First-principles data

At the GGA-PBEsol level, Ir7Sn (space group Fm-3m) (remark: without LO-TO splitting) shows a highest phonon wavenumber at q = 0 (without LO–TO splitting) of 225 cm^-1.
According to SevenNet-l3i5 (machine-learned potential), Zr₃NbIn₂C₂ (space group P3m1) (remark: without LO-TO splitting) has a highest phonon wavenumber at q = 0 (without LO–TO splitting) of 570 cm^-1.
At the PET-OMat-S (machine-learned potential) level, Mg₂CdZnSe₄ (space group I4̄2m) (remark: without LO-TO splitting) shows a highest phonon wavenumber at q = 0 (without LO–TO splitting) of 280 cm^-1.
According to GGA-PBEsol, ZrRu6Si5 (space group Cmmm) (remark: without LO-TO splitting) has a highest phonon wavenumber at q = 0 (without LO–TO splitting) of 439 cm^-1.